DFT results

## amorphous InGaZnO4 with a low mass density of 5.53 g cm⁻³, O atom (bonded to 1 In, 1 Ga and 2 Zn; 3.80 Å from the defect) at interstitial H (charge -1; as H on metal; nearest metals Zn at 1.7 Å, Ga at 1.8 Å, Zn at 2.2 Å, Ga at 2.9 Å and Ga at 3.1 Å)
r2SCAN results
remark: not checked against measurements; a learned potential made the glass; usually not the lowest form at this charge; without the cell's charged background, about 0.2 eV higher per unit of positive charge; with the core hole its sign may differ
O 1s binding energy shift in the initial-state approximation, relative to the O mean in the pristine film: -0.22 eV
initial-state O 1s core-level binding energy shift relative to the same atom in the defect-free structure: -0.09 eV